Simulation summary

[DFT (r2SCAN)] silver aluminum selenide (AgAlSe2) (space group R-3m, no. 166), (11-20) surface plane, 3.7 Å slab: E_vac − E_CBM = 3.58 eV
[vdW-DF2] V5InBC (space group Imm2): formation energy per atom = -0.15 eV per atom
[DFT (r2SCAN)] FeIr3 (space group Pm-3m, no. 221), rhodium-on-iridium substitution, 1 of 24 replaced: substitution energy = -0.10 eV
[TASK] Na2LaSbTe4 (space group P2/m, no. 10) (remark: doubtful): electron effective mass m* = 0.30 m_0
[DFT (r2SCAN)] ordered Ge0.5625Si0.4375 (space group P3m1, no. 156), antimony-on-germanium substitution (site 6 of 9), 1 of 27 replaced: theoretical max. energy gap near E_F = 0.329 eV, theoretical electronic gap between occupied and empty levels = 0.000 eV
[vdW-DF-cx] ordered Al0.5In0.5N (space group Cmmm, no. 65): bulk modulus K = 143 GPa
[EV93] hafnium lead carbide MAX phase, (11-20) surface plane, 8.3 Å slab: theoretical band gap = 0.00 eV
[HSEsol] ordered Rb0.5K2.5As (space group P3m1, no. 156), (11-20) surface plane, 11.5 Å slab: E_vac − E_VBM = 2.49 eV